Simulation summary

DFT-r2SCAN run on hexagonal YCu3Au2 [P6/mmm, no. 191] finished: plasma frequency = 5.90 eV, rms Fermi velocity ⟨v_F²⟩^(1/2) = 7.75 ×10⁵ m/s, resistivity–mean free path product (ρλ) = 11.4 ×10⁻¹⁶ Ω m², lowest plasma frequency ωp = 5.02 eV, largest principal plasma frequency = 7.35 eV, ρ × λ (best axis) = 7.88 ×10⁻¹⁶ Ω m²
DFT-r2SCAN run on tetragonal Mg2AgGa5 [I4/mmm, no. 139] finished: plasma frequency = 8.42 eV, rms Fermi velocity ⟨v_F²⟩^(1/2) = 11.9 ×10⁵ m/s, resistivity–mean free path product (ρλ) = 8.65 ×10⁻¹⁶ Ω m², lowest plasma frequency ωp = 8.14 eV, largest principal plasma frequency = 8.96 eV, ρ × λ (best axis) = 7.72 ×10⁻¹⁶ Ω m²
DFT-r2SCAN run on tetragonal PdAg3 [I4/mmm, no. 139] finished: plasma frequency = 7.41 eV, rms Fermi velocity ⟨v_F²⟩^(1/2) = 11.7 ×10⁵ m/s, resistivity–mean free path product (ρλ) = 10.7 ×10⁻¹⁶ Ω m², lowest plasma frequency ωp = 7.33 eV, largest principal plasma frequency = 7.57 eV, ρ × λ (best axis) = 10.1 ×10⁻¹⁶ Ω m²
DFT-r2SCAN run on La3PdZn [C2/m] finished: plasma frequency = 2.25 eV, rms Fermi velocity ⟨v_F²⟩^(1/2) = 2.46 ×10⁵ m/s, resistivity–mean free path product (ρλ) = 25.7 ×10⁻¹⁶ Ω m², lowest plasma frequency ωp = 1.79 eV, largest principal plasma frequency = 2.71 eV, ρ × λ (best axis) = 19.7 ×10⁻¹⁶ Ω m²
DFT-r2SCAN run on cubic Yb2Ru2O7 [Fd-3m, no. 227] finished: plasma frequency = 0.84 eV, rms Fermi velocity ⟨v_F²⟩^(1/2) = 0.60 ×10⁵ m/s, resistivity–mean free path product (ρλ) = 61.1 ×10⁻¹⁶ Ω m²
DFT-r2SCAN run on hexagonal Ti2FeAl3 [P6_3/mmc, no. 194] finished: plasma frequency = 2.32 eV, rms Fermi velocity ⟨v_F²⟩^(1/2) = 2.09 ×10⁵ m/s, resistivity–mean free path product (ρλ) = 20.5 ×10⁻¹⁶ Ω m², lowest plasma frequency ωp = 1.75 eV, largest principal plasma frequency = 3.16 eV, ρ × λ (best axis) = 11.3 ×10⁻¹⁶ Ω m²
DFT-r2SCAN run on monoclinic Ba2Cd3In [Cm, no. 8] finished: plasma frequency = 2.74 eV, rms Fermi velocity ⟨v_F²⟩^(1/2) = 3.96 ×10⁵ m/s, resistivity–mean free path product (ρλ) = 31.5 ×10⁻¹⁶ Ω m², lowest plasma frequency ωp = 2.23 eV, largest principal plasma frequency = 3.07 eV, ρ × λ (best axis) = 25.1 ×10⁻¹⁶ Ω m²
DFT-r2SCAN run on tetragonal ordered Ta0.8Nb0.2Ru [P4/mmm, no. 123] finished: plasma frequency = 4.75 eV, rms Fermi velocity ⟨v_F²⟩^(1/2) = 4.27 ×10⁵ m/s, resistivity–mean free path product (ρλ) = 10.4 ×10⁻¹⁶ Ω m², lowest plasma frequency ωp = 3.51 eV, largest principal plasma frequency = 5.26 eV, ρ × λ (best axis) = 8.83 ×10⁻¹⁶ Ω m²
DFT-r2SCAN run on monoclinic Hf2ZnSb [P2_1/m, no. 11] finished: plasma frequency = 3.69 eV, rms Fermi velocity ⟨v_F²⟩^(1/2) = 4.92 ×10⁵ m/s, resistivity–mean free path product (ρλ) = 18.6 ×10⁻¹⁶ Ω m², lowest plasma frequency ωp = 2.75 eV, largest principal plasma frequency = 4.56 eV, ρ × λ (best axis) = 12.3 ×10⁻¹⁶ Ω m²
r2SCAN+rVV10 run on hexagonal Sr6PdBi2 [P-62m, no. 189] finished: plasma frequency = 1.26 eV, rms Fermi velocity ⟨v_F²⟩^(1/2) = 2.46 ×10⁵ m/s, resistivity–mean free path product (ρλ) = 88.1 ×10⁻¹⁶ Ω m², lowest plasma frequency ωp = 0.51 eV, largest principal plasma frequency = 2.06 eV, ρ × λ (best axis) = 34.1 ×10⁻¹⁶ Ω m²
DFT-r2SCAN run on triclinic CrNi4Pt7 [P-1, no. 2] finished: plasma frequency = 3.85 eV, rms Fermi velocity ⟨v_F²⟩^(1/2) = 2.85 ×10⁵ m/s, resistivity–mean free path product (ρλ) = 11.2 ×10⁻¹⁶ Ω m², lowest plasma frequency ωp = 3.45 eV, largest principal plasma frequency = 4.35 eV, ρ × λ (best axis) = 9.26 ×10⁻¹⁶ Ω m²
DFT-r2SCAN run on monoclinic ZrPd5 [C2/m, no. 12] finished: plasma frequency = 4.16 eV, rms Fermi velocity ⟨v_F²⟩^(1/2) = 5.30 ×10⁵ m/s, resistivity–mean free path product (ρλ) = 16.5 ×10⁻¹⁶ Ω m², lowest plasma frequency ωp = 3.46 eV, largest principal plasma frequency = 4.98 eV, ρ × λ (best axis) = 12.3 ×10⁻¹⁶ Ω m²
DFT-r2SCAN run on monoclinic SrZn11Ga [C2/m, no. 12] finished: plasma frequency = 5.60 eV, rms Fermi velocity ⟨v_F²⟩^(1/2) = 9.73 ×10⁵ m/s, resistivity–mean free path product (ρλ) = 16.3 ×10⁻¹⁶ Ω m², lowest plasma frequency ωp = 4.82 eV, largest principal plasma frequency = 6.89 eV, ρ × λ (best axis) = 11.8 ×10⁻¹⁶ Ω m²
DFT-r2SCAN run on tetragonal Rh5Cu2GaB2 [P4/mbm, no. 127] finished: plasma frequency = 4.24 eV, rms Fermi velocity ⟨v_F²⟩^(1/2) = 4.13 ×10⁵ m/s, resistivity–mean free path product (ρλ) = 12.3 ×10⁻¹⁶ Ω m², lowest plasma frequency ωp = 2.90 eV, largest principal plasma frequency = 6.08 eV, ρ × λ (best axis) = 6.21 ×10⁻¹⁶ Ω m²
DFT-r2SCAN run on AlB2-type ScB2 finished: plasma frequency = 5.57 eV, rms Fermi velocity ⟨v_F²⟩^(1/2) = 6.49 ×10⁵ m/s, resistivity–mean free path product (ρλ) = 10.6 ×10⁻¹⁶ Ω m², lowest plasma frequency ωp = 5.32 eV, largest principal plasma frequency = 5.69 eV, ρ × λ (best axis) = 9.97 ×10⁻¹⁶ Ω m²
DFT-r2SCAN run on monoclinic Gd2B5 [P2_1/c, no. 14] finished: plasma frequency = 1.46 eV, rms Fermi velocity ⟨v_F²⟩^(1/2) = 2.49 ×10⁵ m/s, resistivity–mean free path product (ρλ) = 62.3 ×10⁻¹⁶ Ω m², lowest plasma frequency ωp = 1.29 eV, largest principal plasma frequency = 1.60 eV, ρ × λ (best axis) = 52.7 ×10⁻¹⁶ Ω m²
DFT-r2SCAN run on orthorhombic LaPdAl4 [Cmcm, no. 63] finished: plasma frequency = 4.13 eV, rms Fermi velocity ⟨v_F²⟩^(1/2) = 6.01 ×10⁵ m/s, resistivity–mean free path product (ρλ) = 18.7 ×10⁻¹⁶ Ω m², lowest plasma frequency ωp = 3.14 eV, largest principal plasma frequency = 4.88 eV, ρ × λ (best axis) = 13.5 ×10⁻¹⁶ Ω m²
DFT-r2SCAN run on rhombohedral Y2Sc [R3m, no. 160] finished: plasma frequency = 2.53 eV, rms Fermi velocity ⟨v_F²⟩^(1/2) = 3.01 ×10⁵ m/s, resistivity–mean free path product (ρλ) = 23.8 ×10⁻¹⁶ Ω m², lowest plasma frequency ωp = 1.46 eV, largest principal plasma frequency = 2.93 eV, ρ × λ (best axis) = 18.0 ×10⁻¹⁶ Ω m²
r2SCAN+rVV10 run on monoclinic SnSbSe3 [P2_1/m, no. 11] finished: plasma frequency = 2.55 eV, rms Fermi velocity ⟨v_F²⟩^(1/2) = 3.66 ×10⁵ m/s, resistivity–mean free path product (ρλ) = 30.3 ×10⁻¹⁶ Ω m², lowest plasma frequency ωp = 2.41 eV, largest principal plasma frequency = 2.67 eV, ρ × λ (best axis) = 29.0 ×10⁻¹⁶ Ω m²
DFT-r2SCAN run on La2NiIr3Si4 [P-4m2] finished: plasma frequency = 3.82 eV, rms Fermi velocity ⟨v_F²⟩^(1/2) = 4.17 ×10⁵ m/s, resistivity–mean free path product (ρλ) = 15.7 ×10⁻¹⁶ Ω m², lowest plasma frequency ωp = 1.99 eV, largest principal plasma frequency = 4.46 eV, ρ × λ (best axis) = 11.9 ×10⁻¹⁶ Ω m²
DFT-r2SCAN run on hexagonal SrIr6Si4 [P-6m2, no. 187] finished: plasma frequency = 3.31 eV, rms Fermi velocity ⟨v_F²⟩^(1/2) = 4.77 ×10⁵ m/s, resistivity–mean free path product (ρλ) = 22.9 ×10⁻¹⁶ Ω m², lowest plasma frequency ωp = 3.15 eV, largest principal plasma frequency = 3.61 eV, ρ × λ (best axis) = 20.3 ×10⁻¹⁶ Ω m²
DFT-r2SCAN run on monoclinic La2B5 [P2_1/c, no. 14] finished: plasma frequency = 2.14 eV, rms Fermi velocity ⟨v_F²⟩^(1/2) = 2.99 ×10⁵ m/s, resistivity–mean free path product (ρλ) = 35.1 ×10⁻¹⁶ Ω m², lowest plasma frequency ωp = 1.99 eV, largest principal plasma frequency = 2.34 eV, ρ × λ (best axis) = 28.8 ×10⁻¹⁶ Ω m²
DFT-r2SCAN run on monoclinic HfZrNiSi2 [C2/m, no. 12] finished: plasma frequency = 2.78 eV, rms Fermi velocity ⟨v_F²⟩^(1/2) = 2.70 ×10⁵ m/s, resistivity–mean free path product (ρλ) = 19.9 ×10⁻¹⁶ Ω m², lowest plasma frequency ωp = 2.54 eV, largest principal plasma frequency = 3.14 eV, ρ × λ (best axis) = 17.4 ×10⁻¹⁶ Ω m²
DFT-r2SCAN run on tetragonal Sc4OsCd3 [P4/mmm, no. 123] finished: plasma frequency = 4.20 eV, rms Fermi velocity ⟨v_F²⟩^(1/2) = 4.47 ×10⁵ m/s, resistivity–mean free path product (ρλ) = 13.7 ×10⁻¹⁶ Ω m², lowest plasma frequency ωp = 4.17 eV, largest principal plasma frequency = 4.26 eV, ρ × λ (best axis) = 12.5 ×10⁻¹⁶ Ω m²